Calculated properties

Task: estimate the PBEsol result for trigonal In₂Ga₃AlN₆ (space group P3m1).
Answer: elastic stiffness constant C13 94.25 GPa, elastic stiffness constant C33 343.4 GPa, elastic stiffness constant C44 67.35 GPa, Poisson's ratio (Hill) 0.288, empirical-model Hv 12.42 GPa and isotropic aggregate V_P 6.746 km/s

Task: estimate the rSCAN result for orthorhombic W₂RuAl (space group Cmmm).
Answer: average volume per atom 14.8 Å³/atom

Task: estimate the HSE06 result for orthorhombic SrPdPt₂O₆ (space group Cmmm).
Answer: calculated minimum vertical band gap 1.629 eV

Task: estimate the r2SCAN result for trigonal InGaAlP₃ (space group P3m1) ((0001) in-plane biaxial strain of +0.5%).
Answer: strain energy 0.615 meV/atom and half-trace of the in-plane stress tensor (compression negative) 0.874 GPa

Q: What does rSCAN give for cubic PtRu₃ (space group Pm-3m)?
A: The average volume per atom is 13.9 Å³/atom.

Q: What does optB88-vdW give for ScRuCo2C (space group P4/mmm)?
A: The heat of formation is -0.35 eV/atom.

Q: What does BEEF-vdW give for tetragonal HfZr₃Cu₂ (space group P4mm)?
A: The average volume per atom is 19.5 Å³/atom.

Q: What does r2SCAN+D3(BJ) give for monoclinic SbSeCl (space group C2/m) ((100) in-plane biaxial strain of +3%)?
A: The average volume per atom is 28.5 Å³/atom.